crystal & system & functional & remark & avg. bond length (stretching bonds) [Å] \\
\hline
otherwise H-terminated Si(110) & band of the Si-H stretch of SiH bonded to Si (one mode per cell) at the reacting site after the step Si2H5* → SiH* + SiH4(g) (at two bonded surface atoms (Si-Si2H5 and Si-H)), 1.3 nm² cell & rev-vdW-DF2 & the product may have lower forms & 1.525 \\
amorphous SiO2 surface carrying 4.1 × 10¹⁴ OH/cm² & band of the symmetric Si-Cl stretch of Cl bonded to Si (mixed with the torsion of OH bonded to Si; skeletal bend at Si bonded to two Cl and two O; one mode per cell) at the reacting site after the step O-H* + O-SiCl3* → (O)2SiCl2* + HCl (earlier: SiCl4 binds at O-H and loses Cl as HCl), 1.5 nm² cell & rev-vdW-DF2 & one small patch, and a learned potential made the glass; the product may have lower forms & 2.031 \\